First-principles data

B4HgN4 [P-6m2] by r2SCAN -> density ρ 4.79 g/cm³, signed distance to the hull of all other phases (positive above) 39 meV per atom, E_coh per atom 6.12 eV per atom, electronic DOS g(E_F) 0.05 per eV per atom